WSeTe, neutral tellurium vacancy defect (Vac_{Te}) in a sheet, 36-atom cell by PBE (remark: doubtful) => electron affinity 4.1 eV
NbSeSI2, ultrathin sheet by PBE => electron affinity 3.9 eV
beta-gallium monoselenide, ultrathin sheet, 3 layers by r²SCAN+D3(BJ) => electron affinity 3.7 eV [measured: GaSe (phase not stated): electron affinity = 3.35 eV]
1T-stannic selenide [P-3m1], ultrathin sheet, 2 layers by vdW-DF-cx => electron affinity 5.4 eV [measured: SnSe2 (P-3m1): electron affinity = 5.18 eV (n-type)]
(010) monoclinic copper germanium sulphide surface, 11.1 Å film by PW91 => electron affinity 4.6 eV
(11-20) indium mononitride surface, 9.0 Å film by r²SCAN0 => electron affinity 4.4 eV [measured: InN (P63mc): electron affinity = 5.8 eV]
SnSSe [C2/m], ultrathin sheet, 1 layer by LDA => electron affinity 5.5 eV
2H-tungsten(IV) telluride [P6_3/mmc], ultrathin sheet, 4 layers by vdW-DF2 => electron affinity 3.9 eV
stishovite (SiO2) [P42/mnm], (100) surface, 12.7 Å film by LDA => electron affinity 4.2 eV [measured: SiO2 (amorphous): electron affinity = 0.9 eV (300 K, approximate)]
lautite (CuAsS) [Pnma], (100) surface, 5.6 Å film by LDA => electron affinity 4.4 eV
(110) Rb4HCl3 surface [P4/mmm], 16.2 Å film by PBE0@PBE => electron affinity 0.5 eV
(11-20) ordered Sc0.5In0.5N surface [R-3m], 9.9 Å film by PBE => electron affinity 3.8 eV
(100) HfNF surface [Pmn2_1], 8.3 Å film by optB88-vdW => electron affinity 2.5 eV
(010) barium diselenide surface [C2/c], 7.2 Å film by HSE06@PBE => electron affinity 2.7 eV
ordered Sn0.5Ge0.5Bi2Te4 [C2/m], ultrathin sheet, 2 layers by HSE06@PBE => electron affinity 4.2 eV
GeSb2Se4 [R3m], ultrathin sheet, 1 layer by HSE06 (remark: doubtful) => electron affinity 4.7 eV
ordered In0.5Ga0.5S0.5Se0.5 [R3m], ultrathin sheet, 1 layer by PBE+D3(BJ) => electron affinity 4.5 eV
(110) zinc-blende gallium mononitride surface, 6.4 Å film by PBE0@PBE => electron affinity 3.7 eV [measured: GaN (wurtzite, P63mc): electron affinity = 4.1 eV (298 K)]
(010) LiC surface [Immm], 16.9 Å film by PBE+D3(BJ) => electron affinity 3.5 eV
trisilicon tetranitride, (0001)-cut slab, about 7 Å thick, with P for the outermost N by HSE06@PBE => electron affinity 3.9 eV
(11-20) ordered Ga0.5Al0.5P surface [P3m1], 5.8 Å film by HSE06@PBE => electron affinity 4.3 eV
(10-10) PbSnS2 surface [R-3m], 8.3 Å film by PBE => electron affinity 3.9 eV
(010) Ge2SiN4 surface [P2_1/m], 7.6 Å film by HSE06@PBE => electron affinity 4.6 eV
Sc2Se2Te [R3m], ultrathin sheet, 3 layers by LDA (remark: doubtful) => electron affinity 5.6 eV